With r2SCAN+rVV10, we obtain for the reaction H2 → H* + H* (on the surface's metal atoms) on Ru(0001) with a (2×2) overlayer of 0.25 ML O in hcp hollow sites (lateral cell area: 1.01 nm²) an atoms-in-molecules (AIM) charge of the reacting Ru atom at the transition state of 0.04 e.

Calculations on an O atom (neighbours Ga at 1.86 Å (which has 4 O), Ga at 1.89 Å (5 O), Ga at 1.94 Å (5 O)) in amorphous Ga2O3 (defect-free, quenched sample 1, 1 eV broadening, energy scale calibrated to ZnO's measured peak) with r2SCAN with a full core hole (remark: such values missed their lab check; a learned potential made the glass) yield an O K-edge onset energy (σ = 0.25 Mb) of 533.14 eV, an absorption-weighted mean photon energy ⟨E⟩ at the O K edge from 528 to 548 eV of 538.72 eV, an O K-edge XANES peak energy (peak 1 of 3) of 535.1 eV, an O K-edge XAS peak position (peak 2 of 3) of 537.0 eV and an energy of the 3rd of 3 absorption maxima at the oxygen K edge of 542.1 eV.

Calculations on the reaction O(surface) + 2 HCl(g) → 2 Cl(surface) + H2O(g) on initially bare NiO(100), after replacing 0.7 O per nm² by 2 Cl each (1.38 nm² cell) with RPBE//r2SCAN+rVV10 (remark: not checked against measurements) yield an integral reaction energy at this coverage, averaged from zero coverage of -0.92 eV.

Calculations on an unsupported 6-cation-layer ZrO2 (110) slab cleaved from the tetragonal P42/nmc phase (indices for (a, b, c) = (3.6, 3.6, 5.2) Å, 1 HCl(ads) per 26 Å² on each side) with HSE06 on r2SCAN+rVV10 geometries (remark: not checked against measurements; the film left that phase as it relaxed, and what it became depends on the search; sensitive to the arrangement of H; the k-mesh can miss a band edge) yield a two-surface average ionization energy (IE) of 8.53 eV, an electron affinity averaged over both surfaces of 3.65 eV and a calculated electronic band gap (counting any surface states) of 4.88 eV.

Calculations on a SiO2/Si(110) heterojunction (interface index 1) with HISS (remark: one small model of the interface; the same calculation in HSE06 missed its lab check) yield a valence band discontinuity, E_v(Si) − E_v(amorphous SiO2) of 4.01 eV and a ΔE_C = E_C(a-SiO2) − E_C(Si) of 3.12 eV.

Calculations on gaseous pyrazine with binary-encounter-Bethe (BEB) theory on Hartree-Fock orbitals with an ωB97M-V threshold (remark: not checked against measurements) yield an electron energy at the ionization cross section maximum of 81 eV.

With ωB97M-V//ωB97X-D3(BJ), we obtain for dissociative ionization of gaseous AlH2(NH3) to AlH2⁺ + NH3 + 2e⁻ by electron impact (remark: not checked against measurements) an E_th (thermochemical, 0 K) of 7.89 eV.

Calculations on wurtzite AlN with Mg on 16.7% of the cation sites and V on 8.33% of the cation sites (stress-free, one quasi-random Al36Mg8V4N48 cell, lowest unconstrained path found for polarization reversal in 48 formula units) with HSE06 on r2SCAN+rVV10 geometries yield a calculated electronic band gap (at the transition state) of 1.88 eV.

With r2SCAN meta-GGA, we obtain for antipolar orthorhombic (Pbca) ZrO2 with Ti on 6.25% of the cation sites (clamped to the polar phase's (111) plane at -1% biaxial strain, in its own lowest orientation, one quasi-random Zr30Ti2O64 cell) (remark: not checked against measurements) a calculated electronic band gap (counting any defect levels) of 3.41 eV.

With scalar-relativistic CCSD(T), we obtain for a neutral Ne atom interacting with a neutral Fe atom in vacuum (lowest electronic state found, head-on collision, vs. center-of-mass energy) (remark: not checked against measurements) a distance of closest approach at 1 eV of 1.964 Å, a distance of closest approach at 3 eV of 1.610 Å, a distance of closest approach at 10 eV of 1.329 Å, a distance of closest approach at 30 eV of 1.088 Å, a distance of closest approach at 100 eV of 0.819 Å and a distance of closest approach at 300 eV of 0.590 Å.

Calculations on a defect pair of a B substitutional on Si and a F interstitial in α-quartz silica in #154 (charge -1, C1 symmetry, local vibrational mode: the 3rd highest of 4, in a phonon gap) with RPBE at r2SCAN's lattice (remark: its lab check passed, but had no case like this) yield a vibrational frequency in the harmonic approximation of 915 cm^-1.

Calculations on a defect pair of a Hf substitutional on In and an In-site vacancy in IGZO in #10 (Ga and Zn ordered in rows, charge -1, spin 1/2, on the In site with 6 O at a mean 2.19 Å and the In site with 6 O at a mean 2.19 Å, about C1 symmetry, nucleus: In with 6 O at 2.13 to 2.21 Å, 5.06 Å from the atom with the most spin) with PBEsol on HSE06 geometries (remark: the isotropic part lacks core polarization) yield a Fermi contact hyperfine parameter a of ¹¹⁵In of -6.70 MHz and an axial hyperfine parameter b for indium-115 (with A∥ = a + 2b) of 0.27 MHz.

Calculations on an S atom (in a molecule with no bond to the surface; bonded to 3 F) of intact adsorbed SF4 on amorphous Al2O3 surface with OH at an areal density of 7.2 nm⁻² (areal coverage of 0.90 per square nanometer) with r2SCAN on r2SCAN+rVV10 geometries (remark: one small patch, and a learned potential made the glass; the surface is metastable, as it has a lower form; partly dissociated, with a bond stretched by over 18%; at best metastable, as a reacted form is lower) yield a net Bader charge of the sulfur atom in the ground state of 2.67 e.

Calculations on dissociative attachment of a free electron to an isolated MnI molecule producing Mn and I⁻ with r2SCAN-D4//ωB97X-D3(BJ) (remark: not checked against measurements) yield an E_th (thermochemical, 0 K) of -0.20 eV.

Calculations on O vacancy with added F near the amorphous SiO2/amorphous InGaZnO4 interface (model 2) (5.7 Å into the a-SiO2 from interface 2) with HSE06 hybrid DFT (remark: one site in one model; this method missed its lab check) yield an isotropic hyperfine coupling constant A_iso of the 29Si nucleus with the most spin density, charge state 0 of -1082.7 MHz.

With r2SCAN meta-GGA, we obtain for an O atom (bonded to 1 Ga and 3 Zn; 3.35 Å from the defect) at an O vacancy holding two H (charge 0; as two H on metals; the missing O was bonded to 2 In and 1 Ga; nearest metals Ga at 1.8 Å, In at 2.1 Å, In at 2.4 Å, Ga at 3.4 Å and Zn at 3.5 Å) in amorphous In-Ga-Zn-O (In:Ga:Zn = 3:1:2) (remark: not checked against measurements; a learned potential made the glass; with the core hole its sign may differ) an initial-state ΔBE(O 1s) vs. the O mean in the defect-free film of 0.49 eV and an O 1s binding energy shift in the initial-state approximation, relative to the same atom without the defect of -0.04 eV.